Computed values

OH on α-quartz SiO₂(10-10) bearing 7.6 vicinal silanols per nm², undissociated, 0.76 molecules/nm²; HSE06-D3//r2SCAN+rVV10 (remark: the same calculation in r2SCAN+rVV10 missed its lab check); binding energy to the surface (negative if bound): -0.39 eV
non-crystalline In-Zn oxide of metal composition In:Zn = 2:1, O atom (bonded to 3 In and 1 Zn; 3.15 Å from the defect) at an O vacancy holding one H (charge -1; as H on metal; the missing O was bonded to 2 In and 2 Zn; nearest metals Zn at 1.8 Å, In at 1.8 Å, Zn at 2.3 Å, In at 2.3 Å and Zn at 3.3 Å); HSE06 on r2SCAN geometries (remark: such values missed their lab check; a learned potential made the glass; the structure isn't a minimum in HSE06; it may ionize in a larger cell; metals trap two of the electrons, and in HSE06 such forms are almost never as stable as charge +1); ¹⁷O quadrupolar coupling constant C_Q: 0.61 MHz